Calculated properties

RuO(CH2CHCHCH2)* → Ru(CH2CHCHCH2)* + O* on Ru(0001)
functional: optB88-vdW//rev-vdW-DF2
remark: the same calculation in rev-vdW-DF2 missed its lab check
transition-state energy relative to the adsorbed reactant: 0.30 eV

Si0.5Ge0.5(100)-2×1 surface with one hydrogen atom bonded to each end of every dimer, reaction aniline → NHPh* + H* (by N-H scission, opening one of the surface's Si-Ge bonds), supercell area 1.22 nm², p_gas = 10 Pa
functional: transition-state theory on optB88-vdW//r2SCAN+rVV10
remark: r2SCAN+rVV10 missed its lab check on sticking probabilities; one random arrangement of the alloy
Arrhenius activation energy of the surface reaction starting from the adsorbed state at 250 °C: 0.85 eV
log10 k_fwd (k_fwd in s⁻¹, adsorbed reactant) at 250 °C: 3.0
log10 of the back-reaction rate constant in s⁻¹ at 250 °C: 2.7
log10 of forward reaction events per site per second at 250 °C, disregarding the reverse reaction: -4.9